First-principles data

* the reaction Ni(cyclo[CCHCHCHCH])(Cp)* → Ni(Cp)* + cyclo[CCHCHCHCH]* on Ni(111): harmonic transition-state theory on rev-vdW-DF2 (remark: this method missed its lab check on barriers; no saddle, and the path may rise further) lg(k_fwd/s⁻¹) at 200 °C 4.6, lg(k_fwd/s⁻¹) at 300 °C 6.0, lg(k_fwd/s⁻¹) at 400 °C 7.0, log10(k_rev/s⁻¹) at 300 °C, per site at unit coverages 11.7
* adsorbate-free Mo (110) facet, surface Mo atom (bonded to 10 Mo, and to O and Si of the adsorbate; 0.2 Å above the adsorbate-free surface's top heavy atom) beside reacted Si(nPr)(OMe)3 (split into C5H13O2Si (on Mo) and CH3O (on Mo)), surface coverage 0.65 nm⁻²: r2SCAN+rVV10 (remark: other products may be lower) d_min(Mo–Mo) 2.68 angstrom, maximum bond distance r_max(Mo–Mo) 3.24 angstrom, surface–adsorbate Mo–O bond length 2.26 angstrom, surface–adsorbate Mo–Si bond length 2.59 angstrom
* K adatom on free-standing graphene with a hexavacancy (one six-membered ring missing) whose 6 rim atoms are replaced by O, at its adsorption site: r2SCAN+rVV10 (remark: the spin state depends on the k-mesh) μ_K (Hirshfeld) 0.00 μ_B, total magnetization 0.67 μ_B
* gas-phase dissociation Mg(NH2)(NEtMe)⁻ → Mg(NH2) + NEtMe⁻: ωB97M-V//ωB97X-D3(BJ) (remark: not checked against measurements) energy of dissociation at 0 K 2.57 eV
* free-standing Hf0.5Zr0.5O2 slab (parent phase: polar orthorhombic Pca21, orientation: (100), cation layers: 6), polar axis c, Hf and Zr in alternate planes, 1×2 cell, bare, doped with 1 Sr for Hf and 1 O vacancy per 51 Å² cell, dopants in the second cation layer at the face with the lower vacuum level before doping: r2SCAN+rVV10 (remark: this method missed its lab check; includes a lasting rearrangement of the host) segregation energy from the film's middle (negative if favorable) -0.680 eV per Sr
* gaseous SiCl3(acac), name: (acetylacetonato)trichlorosilane: ωB97X-D3(BJ) Cl-Si-O bond angle (min.) 85 °, θ_max(Cl–Si–O) 178 °, oxygen–silicon–oxygen angle 88 °
* InGaZnO4 (IGZO) (P2/m, monoclinic), oxygen divacancy, Ga and Zn ordered in rows, charge 0, on the O site with 2 Ga at 1.88 to 2.15 Å and 2 Zn at 1.97 Å, atom: Zn with 4 O at 2.01 to 2.26 Å, 1.7 Å from the defect: DFT (r2SCAN) (remark: the vacancy's electrons may be shared out unevenly) net Bader charge on Zn in the ground state 1.09 e, change in Zn Bader charge relative to the perfect crystal -0.24 e
* aqueous C5H2F6O2, singlet, closed by a hydrogen bond from an acidic OH to another of its oxygens, protonated at carbonyl O; ligand, in any protonation state: hexafluoroacetylacetonate: B3LYP-D4/C-PCM with 12 explicit outer waters mean H-bond count with outer waters (solute as donor) 0.0, average number of HBs accepted from the outer solvating waters 1.7
* tetragonal (P42/nmc) Hf0.5Zr0.5O2 with Y on 6.25% of the cation sites and F on 3.12% of the anion sites, stress-free, one quasi-random Hf15Zr15Y2O62F2 cell: r2SCAN+rVV10 density (ρ) 8.096 g/cm3, effective polar optical phonon frequency 197 cm⁻¹
* amorphous HfO2, one H2O molecule: r2SCAN+rVV10 (remark: not checked against measurements; a learned potential made the glass; for the intact gas, which may also react with the glass) energy of solution at the energetically preferred site (w.r.t. the free gas, negative means bound, median of 5 model cells) -0.59 eV, E_sol + ΔZPE (lowest-energy site, free-gas reference, negative if bound, median of 5 cells) -0.46 eV
* the gas-phase dissociative ionization e⁻ + TiCl2(OH) → TiCl(OH)⁺ + Cl + 2 e⁻: CCSD(T)//ωB97X-D3(BJ) (remark: not checked against measurements) thermochemical threshold at 0 K 12.24 eV
* free-electron capture by gas-phase C2N2 with loss of neutral CN to form CN⁻, parent molecule: cyanogen: B2GP-PLYP-D3(BJ)//ωB97X-D3(BJ) (remark: not checked against measurements) thermochemical threshold at 0 K 2.27 eV
* gas-phase dissociative electron attachment e⁻ + SiMe2(iPr) → SiMe(iPr)⁻ + CH3: B2GP-PLYP-D3(BJ)//ωB97X-D3(BJ) (remark: not checked against measurements) thermochemical threshold at 0 K 2.16 eV
* P6_3mc ZnO with a substitutional Ge_Zn concentration of 5.9×10²⁰ cm⁻³ (1.39% of Zn sites), periodically repeated neutral dopants, lattice constants fixed at the undoped r2SCAN values, no SOC: TASK on r2SCAN geometries (remark: not checked against measurements) electron–dopant coupling strength (RMS matrix element × cell volume, Δk = 0.40 Å⁻¹, 0.54 eV from the CB edge) 210 eV Å³
* low-cristobalite SiO2(101) carrying 4.9 single silanol (≡Si–OH) sites per nm², etch step (*O)SiF3 + H2(g) → *OH + SiHF3(g) (H2 breaking the last Si-O back bond; once the site has reacted with 2 HF), 1.63 nm² surface cell: r2SCAN+rVV10 barrier ZPE correction (referenced to the adsorbed initial state) 0.11 eV, vibrational zero-point correction to the saddle-point energy relative to the infinitely separated reactants 0.15 eV, zero-point energy correction to the adsorption energy prior to reaction 0.04 eV, ZPE contribution to the overall reaction energy (reactants and products both separated) 0.21 eV
* CH4 adsorbate on the Al termination of RuAl(100) with an existing CH3 adlayer (5.6 CH3 nm⁻²), surface cell area 1.07 nm²: rev-vdW-DF2 (remark: this method missed its lab check on clean surfaces) E_ads (negative if bound) -0.15 eV, weakening of adsorption relative to the clean surface (positive if weaker) -0.04 eV